Calculated properties

At the r²SCAN+rVV10 level, Mn2PS6 (P-31m, no. 162) shows a one-dimensional rms displacement of Mn atoms at 0 K of 0.041 Å, a one-dimensional rms displacement of P atoms at 0 K of 0.048 Å and a one-dimensional rms displacement of S atoms at 0 K of 0.048 Å.
At the r²SCAN level, Hf7TiO16 (P1, no. 1) shows a one-dimensional rms displacement of Hf atoms at 0 K of 0.027 Å, a one-dimensional rms displacement of Ti atoms at 0 K of 0.040 Å and a one-dimensional rms displacement of O atoms at 0 K of 0.052 Å.
At the r²SCAN level, Li(O2)4 (R-3m) shows a one-dimensional rms displacement of Li atoms at 0 K of 0.102 Å and a one-dimensional rms displacement of O atoms at 0 K of 0.084 Å.
According to r²SCAN+rVV10, ZnH2Cl2 (P42/mmc) (remark: At 298 K the displacement of H is too large for harmonic theory to hold) has a one-dimensional rms displacement of Zn atoms at 0 K of 0.056 Å, a one-dimensional rms displacement of H atoms at 0 K of 0.259 Å and a one-dimensional rms displacement of Cl atoms at 0 K of 0.065 Å.
According to r²SCAN, TiRhAs (Pnma, no. 62) has a one-dimensional rms displacement of Ti atoms at 0 K of 0.043 Å, a one-dimensional rms displacement of Rh atoms at 0 K of 0.035 Å and a one-dimensional rms displacement of As atoms at 0 K of 0.036 Å.
At the r²SCAN level, RbZn(HSeO3)2Cl (P2/c, no. 13) shows a one-dimensional rms displacement of Rb atoms at 0 K of 0.054 Å, a one-dimensional rms displacement of Zn atoms at 0 K of 0.048 Å, a one-dimensional rms displacement of H atoms at 0 K of 0.132 Å, a one-dimensional rms displacement of Se atoms at 0 K of 0.045 Å, a one-dimensional rms displacement of Cl atoms at 0 K of 0.068 Å and a one-dimensional rms displacement of O atoms at 0 K of 0.068 Å.
According to r²SCAN, Ba2CaO3 (P-3m1, no. 164) has a one-dimensional rms displacement of Ba atoms at 0 K of 0.038 Å, a one-dimensional rms displacement of Ca atoms at 0 K of 0.053 Å and a one-dimensional rms displacement of O atoms at 0 K of 0.068 Å.
At the r²SCAN+rVV10 level, RbBaPS4 (Pnma, no. 62) shows a one-dimensional rms displacement of Rb atoms at 0 K of 0.062 Å, a one-dimensional rms displacement of Ba atoms at 0 K of 0.042 Å, a one-dimensional rms displacement of P atoms at 0 K of 0.049 Å and a one-dimensional rms displacement of S atoms at 0 K of 0.061 Å.
According to r²SCAN, Li4Ca2MgSi2N6 (C2/m, no. 12) has a one-dimensional rms displacement of Li atoms at 0 K of 0.080 Å, a one-dimensional rms displacement of Ca atoms at 0 K of 0.044 Å, a one-dimensional rms displacement of Mg atoms at 0 K of 0.061 Å, a one-dimensional rms displacement of Si atoms at 0 K of 0.040 Å and a one-dimensional rms displacement of N atoms at 0 K of 0.053 Å.
At the r²SCAN+U level, Th2S3-type Ti2O3 shows a one-dimensional rms displacement of Ti atoms at 0 K of 0.037 Å and a one-dimensional rms displacement of O atoms at 0 K of 0.050 Å.
At the r²SCAN level, Gd2Si2O7 (C2/m) shows a one-dimensional rms displacement of Gd atoms at 0 K of 0.032 Å, a one-dimensional rms displacement of Si atoms at 0 K of 0.040 Å and a one-dimensional rms displacement of O atoms at 0 K of 0.059 Å.
At the r²SCAN+rVV10 level, Ag2MnSnTe4 (I-42m, no. 121) shows a one-dimensional rms displacement of Ag atoms at 0 K of 0.055 Å, a one-dimensional rms displacement of Mn atoms at 0 K of 0.055 Å, a one-dimensional rms displacement of Sn atoms at 0 K of 0.042 Å and a one-dimensional rms displacement of Te atoms at 0 K of 0.044 Å.
At the r²SCAN level, Ba2CaWN4 (Fddd, no. 70) shows a one-dimensional rms displacement of Ba atoms at 0 K of 0.040 Å, a one-dimensional rms displacement of Ca atoms at 0 K of 0.048 Å, a one-dimensional rms displacement of W atoms at 0 K of 0.029 Å and a one-dimensional rms displacement of N atoms at 0 K of 0.068 Å.
At the r²SCAN level, Li2ZrN2 (P-3m1) shows a one-dimensional rms displacement of Li atoms at 0 K of 0.076 Å, a one-dimensional rms displacement of Zr atoms at 0 K of 0.034 Å and a one-dimensional rms displacement of N atoms at 0 K of 0.052 Å.
At the r²SCAN+U level, CaCoF6 (R-3, no. 148) shows a one-dimensional rms displacement of Ca atoms at 0 K of 0.055 Å, a one-dimensional rms displacement of Co atoms at 0 K of 0.041 Å and a one-dimensional rms displacement of F atoms at 0 K of 0.070 Å.
At the r²SCAN level, cubic Laves phase NbCr2 shows a one-dimensional rms displacement of Nb atoms at 0 K of 0.035 Å and a one-dimensional rms displacement of Cr atoms at 0 K of 0.039 Å.
According to r²SCAN, ZnSnF6 (R-3, no. 148) has a one-dimensional rms displacement of Zn atoms at 0 K of 0.043 Å, a one-dimensional rms displacement of Sn atoms at 0 K of 0.035 Å and a one-dimensional rms displacement of F atoms at 0 K of 0.065 Å.
According to r²SCAN, Na2Dy2B2TeO10 (P21/c) has a one-dimensional rms displacement of Na atoms at 0 K of 0.070 Å, a one-dimensional rms displacement of Dy atoms at 0 K of 0.030 Å, a one-dimensional rms displacement of B atoms at 0 K of 0.052 Å, a one-dimensional rms displacement of Te atoms at 0 K of 0.029 Å and a one-dimensional rms displacement of O atoms at 0 K of 0.056 Å.
At the r²SCAN+U level, LiSrCoF6 (P21/c, no. 14) shows a one-dimensional rms displacement of Li atoms at 0 K of 0.090 Å, a one-dimensional rms displacement of Sr atoms at 0 K of 0.042 Å, a one-dimensional rms displacement of Co atoms at 0 K of 0.041 Å and a one-dimensional rms displacement of F atoms at 0 K of 0.067 Å.
At the r²SCAN+rVV10 level, Bi4MgTe7 (P-3m1, no. 164) shows a one-dimensional rms displacement of Bi atoms at 0 K of 0.038 Å, a one-dimensional rms displacement of Mg atoms at 0 K of 0.067 Å and a one-dimensional rms displacement of Te atoms at 0 K of 0.041 Å.
According to r²SCAN, SrPd4O8 (R-3m, no. 166) has a one-dimensional rms displacement of Sr atoms at 0 K of 0.044 Å, a one-dimensional rms displacement of Pd atoms at 0 K of 0.032 Å and a one-dimensional rms displacement of O atoms at 0 K of 0.053 Å.
At the r²SCAN+rVV10 level, α-TiNI shows a one-dimensional rms displacement of Ti atoms at 0 K of 0.043 Å, a one-dimensional rms displacement of N atoms at 0 K of 0.054 Å and a one-dimensional rms displacement of I atoms at 0 K of 0.043 Å.
According to r²SCAN+U+rVV10, Ra2MnCl6 (P21/c, no. 14) has a one-dimensional rms displacement of Ra atoms at 0 K of 0.038 Å, a one-dimensional rms displacement of Mn atoms at 0 K of 0.052 Å and a one-dimensional rms displacement of Cl atoms at 0 K of 0.062 Å.
According to r²SCAN, CsNaHfO3 (Cmcm) has a one-dimensional rms displacement of Cs atoms at 0 K of 0.044 Å, a one-dimensional rms displacement of Na atoms at 0 K of 0.065 Å, a one-dimensional rms displacement of Hf atoms at 0 K of 0.030 Å and a one-dimensional rms displacement of O atoms at 0 K of 0.061 Å.
According to r²SCAN, Ca5In2P6 (Pbam, no. 55) has a one-dimensional rms displacement of Ca atoms at 0 K of 0.053 Å, a one-dimensional rms displacement of In atoms at 0 K of 0.040 Å and a one-dimensional rms displacement of P atoms at 0 K of 0.053 Å.
At the r²SCAN+rVV10 level, RbTlSiS3 (C2/m, no. 12) shows a one-dimensional rms displacement of Rb atoms at 0 K of 0.057 Å, a one-dimensional rms displacement of Tl atoms at 0 K of 0.047 Å, a one-dimensional rms displacement of Si atoms at 0 K of 0.052 Å and a one-dimensional rms displacement of S atoms at 0 K of 0.063 Å.
According to r²SCAN, Y3AgGeS7 (P63, no. 173) has a one-dimensional rms displacement of Ag atoms at 0 K of 0.044 Å, a one-dimensional rms displacement of Y atoms at 0 K of 0.042 Å, a one-dimensional rms displacement of Ge atoms at 0 K of 0.040 Å and a one-dimensional rms displacement of S atoms at 0 K of 0.051 Å.
At the r²SCAN+U level, Mn2TiO6 (P-31m, no. 162) shows a one-dimensional rms displacement of Mn atoms at 0 K of 0.034 Å, a one-dimensional rms displacement of Ti atoms at 0 K of 0.039 Å and a one-dimensional rms displacement of O atoms at 0 K of 0.050 Å.
According to r²SCAN, BaCdO2 (Pnma, no. 62) has a one-dimensional rms displacement of Ba atoms at 0 K of 0.036 Å, a one-dimensional rms displacement of Cd atoms at 0 K of 0.038 Å and a one-dimensional rms displacement of O atoms at 0 K of 0.063 Å.
According to r²SCAN+rVV10, tolbachite (CuCl2) has a one-dimensional rms displacement of Cu atoms at 0 K of 0.052 Å and a one-dimensional rms displacement of Cl atoms at 0 K of 0.059 Å.
At the r²SCAN level, wurtzite-derived MgGeN2 shows a one-dimensional rms displacement of Mg atoms at 0 K of 0.049 Å, a one-dimensional rms displacement of Ge atoms at 0 K of 0.033 Å and a one-dimensional rms displacement of N atoms at 0 K of 0.050 Å.
At the r²SCAN level, brannerite-type ZnV2O6 (C2/m, no. 12) shows a one-dimensional rms displacement of Zn atoms at 0 K of 0.049 Å, a one-dimensional rms displacement of V atoms at 0 K of 0.038 Å and a one-dimensional rms displacement of O atoms at 0 K of 0.060 Å.